Simulation summary

- a-InGaZnO<sub>4</sub> at a low density of 5.53 g/cm³, O atom (bonded to 1 In and 2 Ga; to 1 In, 2 Ga and 1 Zn without the defect; 3.93 Å from the defect) at interstitial H (charge -1; as H on metal; nearest metals Ga at 1.7 Å, Zn at 1.8 Å, Zn at 2.1 Å, Zn at 3.3 Å and Ga at 3.7 Å): HSE06 on r²SCAN geometries (remark: such values missed their lab check; a learned potential made the glass; usually not the lowest form at this charge; includes a lasting rearrangement of the glass) ¹⁷O quadrupole coupling constant (C_Q) 3.72 MHz